Computed values

Ti2Nb4Co7 (space group R3m), Al_{Ti} defect (15-fold site), 1 in every 8 substituted
functional: PBEsol
N(E) within ~0.4 eV of E_F: 1.237 states/eV per atom
spin polarization around the Fermi energy: -4.06 %
total spin moment m_s of the cell: 4.816 μ_B
highest spin moment of any atom: 0.746 μ_B

La6Ir2CoAu (space group R3)
functional: HSE06
N(E) within ~0.4 eV of E_F: 0.634 states/eV per atom

luzonite Cu3AsS4, I_{S} defect, 1 in every 16 substituted
functional: r²SCAN
N(E) within ~0.4 eV of E_F: 0.299 states/eV per atom

ScZrRuGa (space group P4mm), O_{i}^{0} defect, 32-atom simulation cell
functional: optPBE-vdW
N(E) within ~0.4 eV of E_F: 0.436 states/eV per atom

B2 NiMn (space group Pm-3m), Zn substituting for Ni, 1 in 16
functional: PBEsol
N(E) within ~0.4 eV of E_F: 0.784 states/eV per atom
spin polarization around the Fermi energy: -42.30 %
total spin moment m_s of the cell: 67.27 μ_B
highest spin moment of any atom: 3.421 μ_B

HfTi5C3 (space group C2/m), Zr_{Hf} defect, 1 in every 4 substituted
functional: PBEsol
N(E) within ~0.4 eV of E_F: 0.686 states/eV per atom

Ga4Al4N5As3 (space group Cm), Ga_{As}^{0} defect (next to 4 Ga), 32-atom simulation cell
functional: HSE06
N(E) within ~0.4 eV of E_F: 0.076 states/eV per atom

HfNb7Al2C6 (space group P3m1)
functional: HSE06
N(E) within ~0.4 eV of E_F: 0.197 states/eV per atom

Pd3Ni3Ag2AuIn6 (space group R3)
functional: PBEsol
N(E) within ~0.4 eV of E_F: 0.489 states/eV per atom
formation energy referenced to the P3m1 phases of PdNiAuIn2 and PdNiAgIn2: 0.532 meV atom⁻¹

TaRh3Co3Al (space group Amm2)
functional: HSE06
remark: doubtful: the cell may not be fully relaxed
N(E) within ~0.4 eV of E_F: 0.556 states/eV per atom

RuGa (space group P4/mmm), at a (001) biaxial strain of -1.5%
functional: LDA
N(E) within ~0.4 eV of E_F: 0.807 states/eV per atom

Y4PdGa12 (space group Im-3m)
functional: optPBE-vdW
remark: doubtful
N(E) within ~0.4 eV of E_F: 0.265 states/eV per atom

Nb2W2S7Te (space group P3m1)
functional: LDA
N(E) within ~0.4 eV of E_F: 0.437 states/eV per atom

Ti2Ru (space group Cmcm), neutral Ti-on-Ru antisite, 36-atom cell
functional: r²SCAN
N(E) within ~0.4 eV of E_F: 0.796 states/eV per atom

BaZn2Bi2 (space group P-3m1), Cd_{Zn} defect, 1 in every 12 substituted
functional: HSE06
N(E) within ~0.4 eV of E_F: 0.052 states/eV per atom

Hf2Ni9Al (space group P4/mmm)
functional: r2SCAN+rVV10
N(E) within ~0.4 eV of E_F: 0.622 states/eV per atom